First-principles data

EuO (space group Fm-3m) | DFT (LDA) | calculated Eg 0.00 eV; vs expt.: band gap = 1.12 eV (rocksalt, 298 K)